First-principles data

We ran r2SCAN on YRh2Ir3 (space group P6/mmm) and found that its formation energy from the elements is -0.4 eV per atom.